Computed values

compound & space group & case & functional & remark & bond distance r_Sr–O (bond with the largest elongation, ε_tensile = 42.5%) [angstrom] & bond distance r_Sr–O (bond with the largest elongation, ε_tensile = 45%) [angstrom] & bond distance r_Sr–O (bond with the largest elongation, ε_tensile = 47.5%) [angstrom] & bond distance r_Sr–O (bond with the largest elongation, ε_tensile = 50%) [angstrom] \\
\hline
STO & Pm-3m & cubic perovskite structure, in tension along [110], other stresses relaxed & DFT (r2SCAN) & in r2SCAN the structure is unstable, or nearly so, even before it's strained; run without spin, though a magnetic state lies lower at the highest stress & 3.936 & 4.005 & 4.074 & 4.143 \\